DFT results

## low-density amorphous structure of InGaZnO4 at 5.24 grams per cubic centimetre, Zn atom (bonded to 4 O at 1.93 to 2.03 Å) (the higher in coupling of 2 such), defect-free, melt-quenched sample 5
LAK on r2SCAN geometries results
remark: such values missed their lab check; a learned potential made the glass
quadrupole coupling C_Q of ⁶⁷Zn: 29.5 MHz